Calculations on V_O + H near the interface of a-Al₂O₃ on a-InGaZnO₄ (0.4 Å deep in a-Al₂O₃, measured from interface 2) with HISS (remark: one site in one model; the defect moves or rebonds away from this site; an unsure charge correction; a lower structure may be missing; the passivant doesn't stay bonded at the defect; its depth differs with its charge; not checked against measurements) yield a passivation reaction energy (negative if exothermic) exchanging atoms with H2 molecules (Fermi level at mid-gap of amorphous InGaZnO4) of -2.13 eV.